| compound | space group | case | functional | near-Fermi-level density of states (DOS, window half-width ≈ 0.2 eV) [states/eV per atom] |
|---|---|---|---|---|
| SrIr4In6 | I-42m | (001) surface, 10.0 Å film | r²SCAN | 0.779 |
| MgHfBi (100) | P4/nmm | thickness t = 6.5 Å | HSE | 0.370 |
| ScZrRuCo (110) | F-43m | thickness t = 11.2 Å | GGA-PBEsol | 0.760 |
| MgHfZn | P4/nmm | - | r2SCAN+SOC | 0.482 |